Calculated properties

Calculations on the O–Si(IV)–O diffusion step for arsenic at the model D interface between Si(111) and SiO2 (around site 24, with Si–O–Si angles of 145° and 134°) with PET-MAD (a learned potential) yield an energy of formation relative to the atom in the silicon crystal of 4.08 eV and an energy change ΔE of the diffusion jump of 1.05 eV.

With r2SCAN (VASP, on a learned potential's structure), we obtain for interfacial aluminum migration via the Si⁰-Si²⁺-O route in Si(110)/SiO2 (structural model A, entry 66, d_Si-Si = 2.34 Å, θ_Si-O-Si = 151°) an energy of formation relative to the atom in the silicon crystal of 2.64 eV and a migration barrier of 0.336 eV.

Calculations on S hopping along O-Si⁴⁺-CH2(for O) in amorphous SiO2, model E (around 101: Si-O-Si 136° and 126°) with PET-MAD (a learned potential) yield an energy of formation relative to the atom in the silicon crystal of 1.75 eV and a migration barrier of 2.28 eV.

Calculations on Si hopping along O-Si⁴⁺-NH(for O) at a rough Si(001)/SiO2 interface (around 1: Si-O-Si 115° and 132°) at +3.9% strain with HSE06 (CP2K, on relaxed structures) yield an energy of formation relative to the atom in the silicon crystal of 3.50 eV and an energy change ΔE of the diffusion jump of 1.30 eV.

With PET-MAD (a learned potential), we obtain for C migration along the NH–Si⁴⁺–O pathway (NH in place of O) at the Si(001)/SiO2 interface under -8.0% strain (model B, around site 12, Si–O–Si bond angles of 138° and 133°) an energy of formation relative to the atom in the silicon crystal of 3.48 eV and an energy change ΔE of the diffusion jump of 0.547 eV.

With HSE06 (VASP, on relaxed structures, arrangements: 3), we obtain for N hopping along O-Si⁴⁺-O at a Si(110)/SiO2 interface, model C (around 28: Si-O-Si 142° and 130°) at +2.4% strain an energy of formation relative to the atom in the silicon crystal of 3.27 eV and an energy change ΔE of the diffusion jump of -0.313 eV.

With r2SCAN (VASP, on a learned potential's structure), we obtain for the silicon migration pathway O–Si(IV)–O at the interface between (001) silicon and SiO2 (model A, around site 16, 140° and 162° Si–O–Si angles) an energy of formation relative to the atom in the silicon crystal of 2.74 eV and an energy change ΔE of the diffusion jump of 1.33 eV.

With HSE06, we obtain for S hopping along Si³⁺-O-Si⁴⁺ at a Si(111)/SiO2 interface, model E (across 45: Si-O-Si 151°) an energy of formation relative to the atom in the silicon crystal of 1.13 eV, an energy change ΔE of the diffusion jump of 0.578 eV and a migration barrier of 1.06 eV.

Calculations on Ge hopping along O-Si⁴⁺-O in amorphous SiO2 with an oxygen vacancy (around 9: Si-O-Si 118° and 126°) with HSE06 yield an energy of formation relative to the atom in the silicon crystal of 6.75 eV, an energy change ΔE of the diffusion jump of -1.31 eV and a migration barrier of 0 eV.

With PET-MAD (a learned potential), we obtain for Si hopping along Si⁰-Ge(for Si³⁺)-O at a Si(110)/SiO2 interface, model G (entry 7: Si-Si 2.42 Å, Si-O-Si 128°) at +4.0% strain an energy of formation relative to the atom in the silicon crystal of 2.08 eV and an energy change ΔE of the diffusion jump of -0.683 eV.

With PET-MAD (a learned potential), we obtain for As hopping along Si³⁺-O-Ge(for Si³⁺) at a Si(001)/SiO2 interface, model B (across 6: Si-O-Si 137°) an energy of formation relative to the atom in the silicon crystal of 4.69 eV and an energy change ΔE of the diffusion jump of -0.643 eV.

Calculations on P hopping along Si³⁺-O-Si⁴⁺ at a thick Si(001)/SiO2 interface, model D (across 18: Si-O-Si 146°) at +4.0% strain with PET-MAD (a learned potential) yield an energy of formation relative to the atom in the silicon crystal of 4.26 eV and an energy change ΔE of the diffusion jump of 0.161 eV.

Calculations on the Si jump along the C–O–Si(IV) linkage at the Si(001)–SiO2 interface (C on the Si(II) site, model A, crossing no. 6, Si–O–Si angle of 136°) with PET-MAD (a learned potential) yield an energy of formation relative to the atom in the silicon crystal of -0.138 eV and an energy change ΔE of the diffusion jump of 1.87 eV.

Calculations on O migration along Si³⁺–NH–Si⁴⁺ (NH substituting for O) in model A of the Si(001)/SiO2 interface under +8.0% strain (crossing 2, Si–O–Si angle 124°) with PET-MAD (a learned potential) yield an energy of formation relative to the atom in the silicon crystal of 3.67 eV and a migration barrier of 0.598 eV.

With HSE06, we obtain for Ge hopping along Si⁴⁺-N(for O)-Si⁴⁺ in amorphous SiO2, model G (across 21: Si-O-Si 130°) an energy of formation relative to the atom in the silicon crystal of 2.68 eV, an energy change ΔE of the diffusion jump of -2.03 eV and a migration barrier of 0.214 eV.

Calculations on an atom of boron jumping across site 2 along the 125° Si(III)–O–Si(IV) linkage at the interface of silicon (001) with SiO2 (model B) with PET-MAD (a learned potential) yield an energy of formation relative to the atom in the silicon crystal of 1.23 eV and an energy change ΔE of the diffusion jump of -0.360 eV.

With PET-MAD (a learned potential), we obtain for the O-Ge-O migration pathway of Pb at the Si(110)–SiO2 boundary with Ge in place of Si⁴⁺ (structural model D, 158° and 135° Si-O-Si angles around site 28) an energy of formation relative to the atom in the silicon crystal of 0.169 eV and a migration barrier of 0.746 eV.

Calculations on Ge hopping along Si¹⁺-C(for O)-Si⁴⁺ at a Si(110)/SiO2 interface, model D (across 8: Si-O-Si 128°) with PET-MAD (a learned potential) yield an energy of formation relative to the atom in the silicon crystal of 1.28 eV and a migration barrier of 1.08 eV.

With PET-MAD (a learned potential), we obtain for Pb hopping along Ge(for Si⁰)-Si¹⁺-CH2(for O) at a Si(110)/SiO2 interface, model C (entry 45: Si-Si 2.39 Å, Si-O-Si 141°) at +5.0% strain an energy of formation relative to the atom in the silicon crystal of 2.06 eV and an energy change ΔE of the diffusion jump of -0.940 eV.

Calculations on Si hopping along O-Sn(for Si⁴⁺)-O at a rough Si(001)/SiO2 interface (around 13: Si-O-Si 132° and 121°) at +6.0% strain with PET-MAD (a learned potential) yield an energy of formation relative to the atom in the silicon crystal of 0.84 eV and an energy change ΔE of the diffusion jump of 0.188 eV.

Calculations on the Xe atom migrating along Si(0)–Si(II)–O in Si(001)–SiO2 interface model A (entry 15, 2.34 Å Si–Si bond, 138° Si–O–Si angle) strained by +5.0% with PET-MAD (a learned potential) yield an energy of formation relative to the atom in the silicon crystal of -1.40 eV and a migration barrier of 0.227 eV.

Calculations on Be diffusion via the O–Si⁴⁺–O path at the SiO2/Si(001) interface (model A, around site 15, ∠Si–O–Si = 140° and 139°) with PET-MAD (a learned potential) yield an energy of formation relative to the atom in the silicon crystal of 0.0645 eV and a migration barrier of 1.93 eV.

Calculations on As diffusion via Ge(Si³⁺ site)→NH(O site)→Si⁴⁺ in Si(111)/SiO2 interface model A (across 33, ∠Si–O–Si = 149°) at a strain of -5.0% with HSE06 (CP2K, on a learned potential's structure, spin orbit: False) yield an energy of formation relative to the atom in the silicon crystal of 2.09 eV and an energy change ΔE of the diffusion jump of 1.58 eV.

Calculations on H migration along the O–Si⁴⁺–O path at a thick Si(001)/SiO2 interface (model D, around site 16, Si–O–Si angles 131° and 139°) with HSE06 yield an energy of formation relative to the atom in the silicon crystal of -0.0157 eV, an energy change ΔE of the diffusion jump of 0.599 eV and a migration barrier of 1.21 eV.